* monoclinic Sn$_{2}$TiPtSe$_{8}$ (No. 10), at 2 GPa: HSE06 mean density of states in a window of roughly ±0.4 eV centred on E$_{F}$ 0.131 states/eV per atom
* trigonal TaWFe$_{4}$ (No. 164): PBEsol (remark: doubtful) mean density of states in a window of roughly ±0.4 eV centred on E$_{F}$ 1.255 states/eV per atom, spin polarization ratio near the Fermi energy 4.14 %, maximum site-projected spin moment 1.021 μB
* monoclinic NbV$_{7}$B$_{8}$ (No. 5), +3% biaxial strain in the (001) plane: PBEsol mean density of states in a window of roughly ±0.4 eV centred on E$_{F}$ 0.385 states/eV per atom, elastic strain energy 34.41 meV atom⁻¹, average in-plane normal stress (+ tensile, − compressive) 18.65 GPa
* Ti8Co7Ir (I4/mmm), at 12 GPa: HSE06 mean density of states in a window of roughly ±0.4 eV centred on E$_{F}$ 0.399 states/eV per atom, spin polarization ratio near the Fermi energy 60.54 %, maximum site-projected spin moment 1.705 μB
* AlGa3Sn4S4 (Pm): rVV10 mean density of states in a window of roughly ±0.4 eV centred on E$_{F}$ 0.361 states/eV per atom
* orthorhombic MoCoPt$_{2}$ (No. 25), spins parallel: HISS mean density of states in a window of roughly ±0.4 eV centred on E$_{F}$ 0.351 states/eV per atom, spin polarization ratio near the Fermi energy 23.98 %, maximum site-projected spin moment 2.426 μB
* tetragonal MgCdRh$_{8}$Zn$_{4}$Si$_{2}$ (No. 139): r2SCAN mean density of states in a window of roughly ±0.4 eV centred on E$_{F}$ 0.313 states/eV per atom
* triclinic C₁₂H₁₆Cl₂AuN₄O₂ (No. 2): optPBE-vdW (remark: doubtful: a missing or small moment may come from starting with too little spin, or none) mean density of states in a window of roughly ±0.4 eV centred on E$_{F}$ 0.074 states/eV per atom